Simulation summary

crystal & symmetry & theory & result \\
\hline
Zr4Ag & C2/m & DFT-r2SCAN & shear modulus 35.1 GPa; Young's modulus 94.1 GPa; Poisson ratio 0.34; density 7.14 g/cm³; hydrostatic bulk modulus 98.4 GPa; universal anisotropy index 1.5 \\
Mg$_5$Pd$_4$Pt & #123 & DFT-r2SCAN & resistivity times mean free path along worst axis 18.7 ×10⁻¹⁶ Ω m² \\